DFT results

* an isolated pair of neutral K and Os atoms, lowest electronic state found, head-on collision, by centre-of-mass energy: scalar-relativistic ωB97M-V (remark: not checked against measurements) r_min(E = 300 eV) 0.844 angstrom, r_min(E = 1000 eV) 0.613 angstrom, r_min(E = 3000 eV) 0.4339 angstrom
* an isolated pair of neutral Mg and Ta atoms, lowest electronic state found, head-on collision, by centre-of-mass energy: scalar-relativistic ωB97M-V (remark: not checked against measurements) r_min(E = 300 eV) 0.759 angstrom, r_min(E = 1000 eV) 0.538 angstrom, r_min(E = 3000 eV) 0.3713 angstrom